wurtzite AlN (P6<sub>3</sub>mc), complex of zinc at the aluminum position and sulfur at the nitrogen position (Zn<sub>Al</sub>–S<sub>N</sub>), charge +1, spin 1/2, about Cs symmetry, nucleus: Al with 4 N at 1.89 to 1.91 Å, 1.91 Å from the atom with the most spin / r²SCAN on HSE06 geometries (remark: the isotropic part lacks core polarization) / ²⁷Al isotropic hyperfine coupling constant: -19.1 MHz / ²⁷Al anisotropic hyperfine constant b (A∥ = a + 2b): 0.42 MHz
α-Al<sub>2</sub>O<sub>3</sub>, complex of lanthanum at the aluminum position and carbon at the aluminum position (La<sub>Al</sub>–C<sub>Al</sub>), charge 0, spin 1/2, about C1 symmetry, nucleus: Al with 6 O at 1.83 to 1.98 Å, 2.67 Å from the atom with the most spin / r²SCAN on HSE06 geometries (remark: the isotropic part lacks core polarization) / ²⁷Al isotropic hyperfine coupling constant: 28.9 MHz / ²⁷Al anisotropic hyperfine constant b (A∥ = a + 2b): 2.19 MHz